Computed values

Compound, Symmetry, Case, Functional, Remark, Result
Y-Ni-Ga compound YNi₃Ga₂, "Cmmm, no. 65", -, r2SCAN meta-GGA, -, calculated band-gap energy 0.00 eV
W2IrNi, Pmm2, -3% uniaxial strain along [100], GGA-PBEsol, -, lowest q = 0 optical phonon frequency ν_opt (minus sign if imaginary) 93.57 cm^-1
Al1 Br2 I1, "P6₃/mmc, no. 194", -, r2SCAN meta-GGA, -, DOS near E_F (about ±0.2 eV) 0.753 states/eV per atom
Ga1 In1 S1 Te1, "Pm, no. 6", biaxially strained by -2% in the (001) plane, GGA-PBEsol, -, average volume per atom 25.0 Å^3/atom
Ge4 S4 Se1 Sn2 Te1, "Cm, no. 8", -, GGA-PBEsol, -, lowest q = 0 optical phonon frequency ν_opt (minus sign if imaginary) 36.00 cm^-1
scandium zinc hafnium oxide Sc₂ZnHfO₆, "R3, no. 146", -, MACE-MPA-0+D3(BJ) (machine-learned potential), without LO-TO splitting, highest Γ-point phonon frequency 662 cm^-1
Rh-Ir-Al compound Rh₃IrAl₄, "P4/mmm, no. 123", -, r2SCAN meta-GGA, -, ρ(300 K) 4.8 micro-ohm cm
post-perovskite CaPtO₃, -, -, HSE06 hybrid DFT, -, calculated band-gap energy 3.17 eV
Cs3 P1 S3, "R3m, no. 160", -, r2SCAN meta-GGA, -, lowest q = 0 optical phonon frequency ν_opt (minus sign if imaginary) 40.47 cm^-1; average high-frequency dielectric constant 3.685; long-wavelength index of refraction (isotropic average) 1.920; birefringence n_∥ − n_⊥ relative to the optic axis -0.077
magnesium zinc nitride Mg₂ZnN₂, "I4/mmm, no. 139", pressurized to 4 GPa, r2SCAN+D3(BJ), -, calculated band-gap energy 0.61 eV
Ge1 Si5 Sn2, "P-42m, no. 111", -, GGA-PBEsol, doubtful: the gap is so narrow that the bands may be crossed or inverted, calculated band-gap energy 0.13 eV
zinc tin telluride Zn₂SnTe₄, "I-4, no. 82", -, HSE06 hybrid DFT, -, B_0 29 GPa